First-principles data

- Hf at the Σ9 (221)[1-10] symmetric tilt grain boundary in fcc Cu, one solute atom per 0.77 nm²: r2SCAN meta-GGA (remark: not checked against measurements) E_seg^FS (substitutional site in bulk Cu → as-cleaved surface site, negative = bound) 0.03 eV
- Be-doped Cu(111)/bcc Ta(110) coincidence interface, one solute per 0.78 nm² of interface, lattice-matched at 14:10 surface cells with a 10.2° twist, mismatch strain of 3.1% and -2.7% taken up by Ta: r2SCAN meta-GGA (remark: not checked against measurements; an idealized interface, with no sites tried inside the Ta; the conductor would break within itself first) free-surface segregation energy of a solute from a substitutional site in bulk Cu to the Cu fracture surface (negative if bound) 0.02 eV